Within PBE+D3(BJ), a 2D sheet of InS (indium(II) sulfide) (two monolayers stacked with a 180° twist, sulfur above sulfur) is found to have an ionization potential of 6.18 eV.
Within PBE+D3(BJ), a sheet of Ga2SeS (two layers, parallel, S over Ga) (remark: doubtful) is found to have an ionization potential of 5.45 eV.